Crystal, Symmetry, Method, Result, experimental value
Co, R-3m, LDA, total magnetic moment per atom 1.52 Bohr magnetons per atom, Co (phase not stated): saturation moment per atom 1.72 μB (at absolute zero)
MgCN2, R-3m, PET-MAD-S 1.6 (machine-learned potential), V/N 10.9 Å^3/atom, -